Simulation summary

Q: What does HSE06 give for an Ir-for-Si substitution in 4H-silicon carbide (global-minimum configuration found for each charge state) (remark: not checked against measurements)?
A: The relaxation volume (charge +1, Fermi level at the valence band top) is 5.4 Å³, the relaxation volume (charge +1, Fermi level at the conduction band bottom) is 5.8 Å³, the slope of the formation energy with tensile biaxial strain in the (001) plane (charge +1, Fermi level at the valence band top) is -178 meV/% and the slope of the formation energy with tensile strain under uniaxial stress along [100] (charge +1, Fermi level at the valence band top) is -70 meV/%.

Task: estimate the r²SCAN result for a N-for-O substitution neighboring a F-for-O substitution in monoclinic gallium oxide (global-minimum configuration found for each charge state) (remark: not checked against measurements).
Answer: relaxation volume (charge 0) 4.2 Å³, slope of the formation energy with tensile biaxial strain in the (001) plane (charge 0) -75 meV/% and slope of the formation energy with tensile strain under uniaxial stress along [100] (charge 0) -23 meV/%

Task: estimate the HSE06 result for interstitial Hf in hexagonal La2O3 [P-3m1] (in the lowest form on its migration path) (remark: not checked against measurements).
Answer: relaxation volume (charge +4, Fermi level at the valence band top) 40.4 Å³ and relaxation volume (charge +4, Fermi level at the conduction band bottom) 43.7 Å³

Q: What does HSE06 give for substitutional W in cubic diamond (carbon) (global-minimum configuration found for each charge state)?
A: The relaxation volume (charge 0) is 15.0 Å³, the slope of the formation energy with tensile biaxial strain in the (001) plane (charge 0) is -778 meV/% and the slope of the formation energy with tensile strain under uniaxial stress along [110] (charge 0) is -385 meV/%.

Task: estimate the r²SCAN result for substitutional Ge in gold (remark: the same calculation in PBEsol missed its lab check).
Answer: relaxation volume 0.6 Å³, slope of the formation energy with tensile biaxial strain in the (111) plane -3 meV/% and slope of the formation energy with tensile strain under uniaxial stress along [100] 0 meV/%

Q: What does r²SCAN give for a F interstitial neighboring a B-for-Ga substitution in gallium nitride (global-minimum configuration found for each charge state) (remark: not checked against measurements)?
A: The relaxation volume (charge -1, Fermi level at the valence band top) is 2.3 Å³, the relaxation volume (charge -1, Fermi level at the conduction band bottom) is -3.5 Å³, the slope of the formation energy with tensile biaxial strain in the (001) plane (charge -1, Fermi level at the valence band top) is 260 meV/% and the slope of the formation energy with tensile strain under uniaxial stress along [100] (charge -1, Fermi level at the valence band top) is 88 meV/%.

Q: What does DD-r²SCAN give for substitutional Mg in germanium (global-minimum configuration found for each charge state)?
A: The relaxation volume (charge -2, Fermi level at the valence band top) is 12.1 Å³, the relaxation volume (charge -2, Fermi level at the conduction band bottom) is -3.4 Å³, the slope of the formation energy with tensile biaxial strain in the (001) plane (charge -2, Fermi level at the valence band top) is -73 meV/% and the slope of the formation energy with tensile strain under uniaxial stress along [110] (charge -2, Fermi level at the valence band top) is -36 meV/%.

Q: What does r²SCAN give for As on Si's site next to interstitial F in diamond cubic Si [Fd-3m] (in its lowest form at each charge) (remark: the pair may not be bound)?
A: The relaxation volume (charge +2, Fermi level at the valence band top) is 15.9 Å³, the relaxation volume (charge +2, Fermi level at the conduction band bottom) is 10.2 Å³, the slope of the formation energy with tensile biaxial strain in the (001) plane (charge +2, Fermi level at the valence band top, minimum over orientations) is -123 meV/%, the slope of the formation energy with tensile biaxial strain in the (001) plane (charge +2, Fermi level at the valence band top, maximum over orientations) is -121 meV/%, the slope of the formation energy with tensile strain under uniaxial stress along [110] (charge +2, Fermi level at the valence band top, minimum over orientations) is -100 meV/% and the slope of the formation energy with tensile strain under uniaxial stress along [110] (charge +2, Fermi level at the valence band top, maximum over orientations) is -13 meV/%.